crystal & symmetry & method & result \\
\hline
In$_5$La$_6$Ge & Cmmm, No. 65 & r²SCAN & average net Bader charge per La atom 1.18 e; average net Bader charge per In atom -1.10 e; average net Bader charge per Ge atom -1.57 e \\
Ga$_3$Pt$_{12}$Rh & P4/mmm, No. 123 & r²SCAN & average net Bader charge per Rh atom 0.33 e; average net Bader charge per Pt atom -0.28 e; average net Bader charge per Ga atom 1.00 e \\
Rb2TlLaBr6 & P21/c & r²SCAN+rVV10 & average net Bader charge per Rb atom 0.86 e; average net Bader charge per Tl atom 0.69 e; average net Bader charge per La atom 2.01 e; average net Bader charge per Br atom -0.73 e \\
SrMgIrGe2 & I-4m2 & r²SCAN & average net Bader charge per Sr atom 1.37 e; average net Bader charge per Mg atom 1.59 e; average net Bader charge per Ir atom -1.33 e; average net Bader charge per Ge atom -0.81 e \\